Formula, Symmetry, Case, Method, Computed energy band gap [eV]
GaAl2As3, I-4m2, 3 GPa, GW (G0W0 from r2SCAN), 1.97